Simulation summary

crystal	system	theory	remark	trap level E$_{t}$ − E$_{v}$ (0/−2) [eV]
a-InGaZnO$_{4}$:O_i	at a site where it rests at charge 0 as a peroxide ion, with O bonded to Zn at 1.97 Å, Zn at 2.02 Å, In at 2.52 Å, and O bonded to Ga at 1.92 Å, In at 2.23 Å	DFT (r2SCAN)	a learned potential made the glass; not checked against measurements, and a related check on crystals missed; one site in one model	0.71